First-principles data

Mg3HfNi4 (space group P4/mmm), neutral Mg vacancy (next to 1 Hf, 5 Mg and 8 Ni), 32-atom cell; DFT (r2SCAN); density of states within about 0.4 eV of the Fermi level: 0.587 states/eV per atom
Ta3Co6AsP5 (space group C2/m), close pair; hybrid DFT (HSE06); density of states within about 0.4 eV of the Fermi level: 0.367 states/eV per atom
orthorhombic Ti₂Cr₂GaS₈ (space group Imm2), P substitutional on S (P_S) (next to 2 Cr, 1 Ga and 1 Ti), substitution level 1/16; DFT (PBEsol); density of states within about 0.4 eV of the Fermi level: 0.313 states/eV per atom; spin polarisation near the Fermi level: -17.50 %; net spin moment of the cell: 11.23 μB; largest spin moment on one atom: 2.465 μB
CuGaSn3O8 (space group Cm); DFT (r2SCAN); density of states within about 0.4 eV of the Fermi level: 0.375 states/eV per atom